Computed values

Ba2TiRuO6 (barium titanium ruthenium oxide) (P4/mmm); r2SCAN (remark: doubtful: it includes the strain energy of another functional's geometry); E − E(Fm-3m): 10.95 meV/atom
ZrS2 (P42/nmc); r2SCAN (remark: doubtful: it includes the strain energy of another functional's geometry); E − E(Fm-3m): -64.03 meV/atom
Cu2Te (copper telluride) (Imm2); r2SCAN (remark: doubtful: it includes the strain energy of another functional's geometry); E − E(Fm-3m): 5.22 meV/atom
Ba2ZrTiO6 (P4mm); r2SCAN+rVV10 (remark: doubtful: it includes the strain energy of another functional's geometry); E − E(Fm-3m): 2.65 meV/atom
Ni2In-type Rb2S (P63/mmc); PBEsol; E − E(Fm-3m): 68.19 meV/atom
Pb2ZrNbO6 (P4mm); SevenNet-l3i5 (machine-learned potential); E − E(Fm-3m): -2.57 meV/atom
ZnPb3 (P63/mmc); PBEsol (remark: doubtful: it includes the strain energy of another functional's geometry); E − E(Fm-3m): -3.12 meV/atom
Ba2AlTaO6 (barium aluminum tantalum oxide) (Fm-3m), R-3 before relaxation; RPBE; E − E(Fm-3m): 0.01 meV/atom; VRH Poisson's ratio: 0.240; longitudinal acoustic velocity (polycrystalline average): 6.140 km/s; vt (polycrystal): 3.592 km/s; Debye temperature ΘD from the average sound velocity: 501.0 K
tetragonal K2SnCl6 (P4/mnc); r2SCAN; E − E(Fm-3m): -4.60 meV/atom
monoclinic Ba2BiSbO6; SevenNet-0 (machine-learned potential); E − E(Fm-3m): -8.43 meV/atom
Ba2BiTaO6 (R-3); SevenNet-0+D3(BJ) (machine-learned potential); E − E(Fm-3m): -15.02 meV/atom
K2SnBr6 (P21/c); PW91 (remark: doubtful: it includes the strain energy of another functional's geometry); E − E(Fm-3m): -17.39 meV/atom
Na2S (Pnma); r2SCAN; E − E(Fm-3m): 33.56 meV/atom
BaSrZr2O6 (barium strontium zirconium oxide) (Cmmm); r2SCAN (remark: doubtful: it includes the strain energy of another functional's geometry); E − E(Fm-3m): -6.08 meV/atom
Ni3Pd intermetallic (Pmmn); PBEsol (remark: doubtful: it includes the strain energy of another functional's geometry); E − E(Fm-3m): -76.60 meV/atom